bond-breaking step that turns adsorbed OSiO into adsorbed SiO plus oxygen adatom on Al/Co-terminated CoAl(110) by rev-vdW-DF2 → O-Si bond length in the transition state (breaking bond) 2.87 Å, absolute value of the transition-state imaginary frequency, frozen slab 32 1/cm, net Bader charge of the adsorbate at the transition state -1.98 e, zero-point energy correction to the forward activation energy -0.05 eV